Calculated properties

the reaction Ni(tmeda)Cl2* → NiCl2* + tmeda* on Ni/Si-terminated NiSi(111) precovered with 3.9 I per nm² (1.54 nm² cell, tmeda: tetramethylethylenediamine) was studied in harmonic transition-state theory on optB88-vdW//rev-vdW-DF2 (remark: the same calculation in rev-vdW-DF2 missed its lab check on clean surfaces' barriers; the path may rise further; only an estimate, as no saddle converged; may be too fast, as any rise to the separated fragments isn't counted), where its lg(k_fwd/s⁻¹) at 200 °C equals 7.9, its lg(k_fwd/s⁻¹) at 300 °C equals 8.6 and its lg(k_fwd/s⁻¹) at 400 °C equals 9.1.

Within PBEsol, the band of the symmetric Si-C stretch of CH3 bonded to Si (one mode per cell) at the reacting site after the step SiMe3(NMe2) → SiMe3* + NMe2* on clean monoclinic ZrO2(-111) surface (1.3 nm² surface cell) (remark: not checked against measurements; the product may have lower forms; rough, from few k-points) is found to have a sum of the two in-plane components of the infrared intensity per cell of 0.5 km/mol.

The reaction Sn-O-H* + ZnEt2 → Sn-O-ZnEt* + C2H6 (next cycle's ligand exchange; following O-H* + SnCl4 → O-SnCl3* + HCl and then O-SnCl3* + H2O → O-SnCl2(OH)* + HCl and then O-SnCl2(OH)* + H2O → O-SnCl(OH)2* + HCl and then O-SnCl(OH)2* + H2O → O-Sn(OH)3* + HCl; the grafted Sn is bonded to one O and one OH of the surface) on α-cristobalite SiO2(101) with 4.9 single silanols per nm² (1.63 nm² cell) was studied in r²SCAN+rVV10 (remark: the starting surface has a lower form; charges from the smooth valence density), where its QTAIM charge on the reacting O atom at the transition state equals -1.21 e, its QTAIM charge on the reacting H atom at the transition state equals 0.42 e, its QTAIM charge on the reacting Zn atom at the transition state equals 0.93 e and its QTAIM charge on the reacting C atom at the transition state equals -0.41 e.

The reaction SbH3(g) → SbH2* + H* (dissociative adsorption; SbH2 goes to the Ga atom and H to the As atom) at two bonded surface atoms (bare Ga and bare As) on clean (110) surface of GaAs (1.35 nm² supercell) was studied in RPBE//r²SCAN+rVV10 (remark: not checked against measurements), where its adsorption energy before reaction, E(adsorbed) − E(separated) equals -0.02 eV, its reaction energy from separated reactants to product equals 0.24 eV and its reaction energy at the most stable site found, from separated reactants to product equals -0.25 eV.

Ag at the Σ13 (431)[-111] symmetric tilt grain boundary in fcc Cu (1.02 solute atoms per nm²) was studied in r2SCAN (remark: this method missed its lab check), where its lowest segregation energy E_seg,min with respect to the most stable solute site in bulk Cu (negative if bound) equals -0.64 eV.

Within rev-vdW-DF2, the reaction Pt(CH3)2(cod)* + O* → Pt(CH3)2* + cyclo[CH(O)CH2CH2CHCHCH2CH2CH]* on Pt(111) (cod: 1,5-cyclooctadiene) (remark: this method puts whole depositions too far uphill) is found to have a reaction energy E_rxn, non-interacting separate adsorbates of -0.25 eV.

An interstitial palladium atom (Pd_i) in yttrium aluminum garnet (Y3Al5O12) was studied in r2SCAN, where its d_min(Pd–O), q = +4 equals 1.96 Å, its d_min(Pd–O), q = +3 equals 1.89 Å, its d_min(Pd–O), q = +2 equals 1.92 Å, its d_min(Pd–O), q = +1 equals 1.96 Å and its d_min(Pd–O), q = 0 equals 1.98 Å.

A pair made of a lanthanum-for-hafnium substitution and an interstitial hydrogen atom (La_Hf–H_i) in hafnon (hafnium orthosilicate) (charge +1, spin 1/2, about C1 symmetry, nucleus: La with 8 O at 2.24 to 2.50 Å and 1 H at 2.64 Å, part of the defect, 4.79 Å from the atom with the most spin) was studied in DD-PBE0 on HSE06 geometries (remark: the defect's images may have set the spin's place; the isotropic part lacks core polarization), where its isotropic HFCC for lanthanum-139 equals 14.7 MHz and its axial component T of the ¹³⁹La A-tensor (A∥ = a_iso + 2T) equals 7.02 MHz.

Within PBEsol ΔSCF on r²SCAN geometries, an O atom (bonded to 4 Al at 1.79 to 2.27 Å; 3.5 Å from the defect's centre; 3.5 Å into the amorphous Al2O3 from the electrode's outer plane) at N on O's site (1.0 Å outside the electrode's outer plane) in a stack of amorphous Al2O3 between Mo(110) electrodes with 6.2 more O per nm² (remark: atoms' shifts narrowly missed their lab check; one small model of the interface; the stack has a lower, rebuilt form; includes a wider rearrangement of the stack; atoms move off their sites; the shift's zero is unsure by a few tenths of an eV) is found to have an O 1s XPS chemical shift from the mean binding energy 3–5.5 Å from the metal electrode in defect-free amorphous Al2O3 of 0.07 eV, an initial-state term of ΔEB(O 1s) relative to the mean EB at 3–5.5 Å from the metal in defect-free amorphous Al2O3 of 0.19 eV and an O 1s core-level shift due to final-state effects, taking as reference the mean line 3 to 5.5 Å from the metal in the defect-free amorphous Al2O3 layer of -0.12 eV.

Within PW6B95-D3(BJ)//ωB97X-D3(BJ), the insertion channel of the gas-phase SiF2 + HfF4 reaction leading to Hf(SiF3)F3 (remark: the same calculation in ωB97M-V missed its lab check on transition metals' reaction enthalpies; a species has a lower isomer) is found to have a molar reaction enthalpy ΔrH at T = 298 K of -56.9 kJ mol⁻¹.

boron interstitial in the subsurface region of tetragonal WSi2(112) (Si-terminated) (B: 1.2 at./nm², strongest-binding site ≤ 2.15 Å deep) was studied in r²SCAN+rVV10 on rescaled rev-vdW-DF2 geometries (remark: the same calculation in rev-vdW-DF2 missed its lab check on pure metals; reference state: metastable, as a structure with a displaced host atom lies lower), where its energy referenced to boron adsorbed on the surface equals -0.63 eV.

Within HSE06, a pair made of a chlorine-for-carbon substitution and an interstitial fluorine atom (Cl_C–F_i) in 4H-carborundum (P6_3mc) (4H polytype, charge +1, spin 1/2, on the hexagonal site of C, about C1 symmetry, nucleus: Si with 4 C at 1.87 to 1.90 Å, 3.15 Å from the atom with the most spin) (remark: the isotropic part lacks core polarization) is found to have an A_iso(²⁹Si) of -23.9 MHz and an axial spin-dipolar term b of the ²⁹Si A-tensor (A∥ = a_iso + 2b) of -1.21 MHz.

Within r²SCAN+rVV10, the reaction O-TiCl3* + H2O → O-TiCl2(OH)* + HCl (co-reactant's ligand exchange; following O-H* + TiCl4 → O-TiCl3* + HCl; the grafted Ti is bonded to one O and two OH of the surface) on hydroxylated (0001) surface of hexagonal La2O3 with 10.0 OH groups per nm² (1.20 nm² supercell) is found to have a ΔZPE‡ (transition state minus adsorbed state) of -0.14 eV, a ΔZPE of the transition state relative to the separated reactants of -0.04 eV, a zero-point energy correction to the adsorption energy before reaction of 0.10 eV and a ZPE contribution to the overall reaction energy, with reactants and products both at infinite separation of -0.07 eV.

Within HISS, the oxygen interstitial (O_i) in the vicinity of the monolayer WSe2/a-HfO2 interface (6.8 Å into the amorphous HfO2 from interface 2, bonded to 2 Hf + 1 O at charge 0, bonded to 3 Hf at charge -2, Fermi level at the VBM of monolayer WSe2, against O2 molecules) (remark: one site in one model; not checked against measurements) is found to have a formation energy (q = 0) of 0.93 eV.

Within HISS, a chlorine-for-nitrogen substitution (Cl_N) in aluminium nitride (net spin moment: 0 μB for charge +2, 1 μB for charge +1) (remark: this method missed its lab check) is found to have a (2+/+) level relative to the valence band maximum of 5.26 eV and a (2+/+) level's depth below the conduction band minimum of 1.36 eV.

An iron-for-yttrium substitution (Fe_Y) in bixbyite yttrium(III) oxide (Y site, CN = 6 (O), d_avg = 2.28 Å, M = 4 μB (q = +1), 5 μB (q = 0)) was studied in HSE06 + one-dimensional multiphonon theory (remark: the host also self-traps holes; such values missed their lab check badly, and real capture can be far faster), where its direct non-radiative multiphonon capture cross-section for holes at room temperature, defect initially in charge state 0 equals 1.3e-15 cm², its direct non-radiative multiphonon capture cross-section for holes at 150 K, defect initially in charge state 0 equals 2.1e-15 cm², its direct non-radiative multiphonon capture cross-section for holes at 450 K, defect initially in charge state 0 equals 9.7e-16 cm², its hole trapping coefficient at room temperature via direct multiphonon emission, trap charge state 0 prior to capture equals 9.2e-09 cm³/s and its thermal activation energy of σp near 300 K, hole capture by the defect in charge state 0 equals -0.02 eV.

The reaction C2H5* + H* → C2H6(g) (recombinative desorption) at two bonded surface atoms (In-C2H5 and As-H) on otherwise unpassivated InAs(110) surface (1.57 nm² supercell) was studied in r²SCAN+rVV10 (remark: not checked against measurements), where its E_rxn to fully separated products equals -0.44 eV, its energy of reaction to the adsorbed products (desorption not included) equals -0.73 eV and its desorption energy of the gaseous product equals 0.29 eV.

An O atom (of a hydroxyl; neighbours Ga at 2.10 Å (which has 5 O), In at 2.19 Å (6 O), In at 2.28 Å (6 O); H at 0.975 Å; 0.98 Å from the defect) at interstitial H (charge +1; as a hydroxyl; nearest metals In at 2.5 Å, Ga at 2.7 Å, In at 2.7 Å, In at 2.8 Å and Ga at 2.9 Å) in amorphous In-Ga oxide (In:Ga = 1:1) (1 eV broadening, energy scale calibrated to ZnO's measured peak) was studied in r²SCAN with half a core hole (remark: not checked against measurements; a learned potential made the glass), where its absolute height of the 1st of 3 peaks in the oxygen K-edge absorption spectrum equals 0.95 Mb, its O K-edge absorption cross section at the 2nd of 3 peaks equals 1.22 Mb and its O K-edge XANES intensity at the top of peak 3 of 3 (as a cross section) equals 0.89 Mb.

Within LAK on r²SCAN geometries, a Ga atom (bonded to 5 O at 1.85 to 2.21 Å) in amorphous Ga-Zn oxide (Ga:Zn = 5:1) (defect-free, quenched sample 5) (remark: such values missed their lab check; a learned potential made the glass) is found to have a ⁷¹Ga quadrupolar coupling constant C_Q of -22.4 MHz.

Within PBEsol on HSE06 geometries, interstitial O (charge 0; 3.2 Å into the amorphous InGaZnO4 from the interface; nearest its centre are O at 0.0 Å, O at 1.5 Å and In at 2.2 Å) in a stack of a-SiO2/a-InGaZnO4 stack (remark: atoms' shifts narrowly missed their lab check; one small model of the interface; includes a wider rearrangement of the stack) is found to have an initial-state O 1s XPS shift produced by the defect at a single atomic site 2.9 Å from its center of -0.05 eV, an initial-state O 1s XPS shift produced by the defect at a single atomic site 3.0 Å from its center of -0.01 eV, an initial-state O 1s BE shift due to the defect for the atom with the lower of 2 distinct values 3.1 Å from its center of -0.23 eV, a defect-induced chemical shift of the oxygen 1s binding energy (initial state, one atom, higher-valued of 2 environments at 3.1 Å from the defect centre) of -0.01 eV, an initial-state In 3d XPS shift produced by the defect at a single atomic site 3.1 Å from its center of -0.33 eV and an initial-state O 1s BE shift due to the defect for the atom with the lower of 2 distinct values 3.2 Å from its center of -0.30 eV.

Within r2SCAN, a Zn atom (bonded to 4 O; 2.78 Å from the defect) at an O vacancy (charge +2; the missing O was bonded to 2 In and 2 Zn; nearest metals In at 2.1 Å, Zn at 2.4 Å, In at 2.6 Å, Zn at 2.8 Å and Zn at 2.8 Å) in a-In–Ga–Zn–O with cation ratio In:Ga:Zn = 5:1:3 (remark: such values missed their lab check; a learned potential made the glass; includes a lasting rearrangement of the glass) is found to have a ⁶⁷Zn quadrupole coupling C_Q (eQV_zz/h) of 28.5 MHz and an EFG asymmetry parameter η of 0.77.

Si-site P complexed with H in the vicinity of the Si(001)–Si3N4 interface (at a depth of 9.3 Å in the Si from interface 1) was studied in HISS (remark: one site in one model; the passivant doesn't stay bonded at the defect; not checked against measurements), where its energy gained on binding a free hydrogen atom when the Fermi level lies at the valence band maximum of silicon equals 1.17 eV.

Within r²SCAN+rVV10 on rev-vdW-DF2 geometries, an ordered monolayer of the alcohol C8H18O (R-OH → RO* + H*, R = octyl, H* on a surface anion) on bare rutile GeO2(110) (4.2 molecules per nm², 3 per cell) (remark: this kind of calculation missed its lab check; sensitive to the slab's thickness; such changes were mostly too negative; protons moved, so the layer isn't quite the equation's product) is found to have a coating-induced vacuum level shift without band bending of -2.35 eV.

Within LAK on r²SCAN geometries, an H atom (neighbours Ga at 1.60 Å (which has 3 O); nearest O at 2.69 and 2.76 Å) at an O vacancy holding one H (charge 0; as H on metal; the missing O was bonded to 2 Ga and 1 Zn; nearest metals Ga at 1.8 Å, Ga at 2.0 Å, Zn at 2.4 Å, Ga at 3.6 Å and Ga at 3.6 Å) in amorphous Ga-Zn oxide (Ga:Zn = 2:1) (remark: a learned potential made the glass; it may ionize in a larger cell; this form is never the stable one in HSE06) is found to have an integrated s spin density within the atom's PAW sphere of 0.002 electrons.